Calculated properties

* α-cristobalite SiO2(101) slab with single (Q3) silanols at a coverage of 4.9 nm⁻², C atom (in C4H12NO3Si; bonded to H, N, O and C) of the adsorbed product of the step O-SiH2(NEt2)* + O3 → O-SiH2(NEtCHMe-OOOH)* (earlier: SiH2(NEt2)2 binds at O-H and loses NEt2 as HNEt2), adsorbed at an areal density of 0.61/nm²: HSE06 ΔSCF on r2SCAN+rVV10 geometries (remark: not checked against measurements; the product may have lower forms) core-level C 1s binding-energy shift (relative to C bonded to 2 H, N and C in gaseous SiH2(NEt2)2) 2.02 eV